Simulation summary

Within PBEsol on HSE06 geometries, the Nb_{Zr} defect in monoclinic zirconia (charge -1, spin 1, about C1 symmetry, nucleus: Zr with 7 O at 2.05 to 2.29 Å, 3.43 Å from the atom with the most spin) (remark: hardly checked against measurements for such a metal; the isotropic part lacks core polarization) is found to have a ⁹¹Zr anisotropic hyperfine coupling constant b (A∥ = a + 2b) of 0.16 MHz.